Within PBE+D3(BJ), a two-dimensional structure of Sb2SeTe2 [R-3m] (layer count 3) (remark: doubtful) is found to have an electron affinity (EA) of 4.16 eV.
A two-dimensional structure of SnBi2Te4 was studied in DFT (PBE), where its electron affinity (EA) equals 4.39 eV.
Within PBE+D3, a sheet of BiSbS3 [R3m] (3 layers) (remark: doubtful) is found to have an electron affinity (EA) of 5.20 eV.
Within PBE+rVV10L, a (110)-oriented CoSbO4 surface [Imma] (6.3 Å slab) is found to have an electron affinity (EA) of 5.18 eV.
The (100) surface of HfZrSe4 [I-4m2] (5.3 Å film) was studied in HSE06 hybrid DFT, where its electron affinity (EA) equals 4.77 eV.
Within DFT (PBE), a (100)-oriented SnSi2Ge3 surface [I-4m2] (8.1 Å layer with hydrogen surface passivation) is found to have an electron affinity (EA) of 3.51 eV.
a (010)-oriented Ge2N2O surface [Cmc21] (8.8 Å slab) was studied in HSE06@PBE, where its electron affinity (EA) equals 4.56 eV.
Within DFT (PBEsol), a (100)-oriented In5N2P2As surface [I-4m2] (5.9 Å slab) is found to have an electron affinity (EA) of 4.69 eV.
Within DFT (PBE), a sheet of SnGeSe4 is found to have an electron affinity (EA) of 5.55 eV.
a (11-20)-oriented Zn5S3Se2 surface [R3m] (3.8 Å slab) was studied in DFT-LDA, where its electron affinity (EA) equals 3.41 eV.
In experiments on GaAs (cubic, F-43m), the electron affinity is 4.07 eV. a (11-20)-oriented wurtzite GaAs surface [P63mc] (8.0 Å slab) was studied in r2SCAN meta-GGA, where its electron affinity (EA) equals 3.75 eV.
Experiment gives HfO2 (phase not stated) an electron affinity of 2.5 eV. Within HSE06 hybrid DFT, a (010)-oriented m-HfO2 surface (7.8 Å slab) is found to have an electron affinity (EA) of 1.68 eV.
Within DFT-LDA, a two-dimensional structure of Tl2O [R-3m] (layer count 4) is found to have an electron affinity (EA) of 4.29 eV.
a (101)-oriented SrNi2As2 surface [I4/mmm] (3.8 Å slab) was studied in RPBE, where its electron affinity (EA) equals 4.30 eV.
Within DFT (PBEsol), a sheet of GeSb2Te4 (remark: doubtful) is found to have an electron affinity (EA) of 4.19 eV.
Within DFT (PBE), a (11-20)-oriented GaInSb2 surface [P3m1] (4.4 Å slab) is found to have an electron affinity (EA) of 3.78 eV.
The (001) surface of karrooite (MgTi2O5) [Cmcm] (5.1 Å film) was studied in DFT-LDA, where its electron affinity (EA) equals 3.72 eV.
The (11-20) surface of GaAlN2 [P3m1] (9.4 Å film) was studied in revPBE, where its electron affinity (EA) equals 3.13 eV.
In the lab, AlAs (zincblende, F-43m) shows an electron affinity of 3.5 eV (298 K). Within DFT (PBE), the (110) surface of zinc-blende AlAs [F-43m] (10.1 Å film) is found to have an electron affinity (EA) of 4.51 eV.
Within DFT (PBEsol), a film with its surfaces parallel to the (100) planes of ZrO2 (with a thickness of about 10 Å) is found to have an electron affinity (EA) of 3.79 eV.
Within HSE06 hybrid DFT, a sheet of MoWTe4 is found to have an electron affinity (EA) of 3.40 eV.
a (010)-oriented SiGe surface [Cm] (3.9 Å layer with hydrogen surface passivation) was studied in DFT (PBEsol), where its electron affinity (EA) equals 3.02 eV.
Within r2SCAN meta-GGA, a (110)-oriented cubic K2SiF6 surface [Fm-3m] (5.8 Å slab) is found to have an electron affinity (EA) of 0.93 eV.
The (010) surface of Ga3AlAs3Sb [Cm] (4.1 Å film) was studied in DFT (PBEsol), where its electron affinity (EA) equals 3.74 eV.